Simulation summary

compound; case; method; remark; ¹¹⁵In C_Q [MHz]
low-density a-InGaZnO4 model with ρ = 5.53 g·cm⁻³; In atom (bonded to 6 O at 2.08 to 2.49 Å), pristine structure from quench run 1; r²SCAN with semicore states; "such values missed their lab check, which had only other elements; a learned potential made the glass; the sign means little, as η is near 1"; -151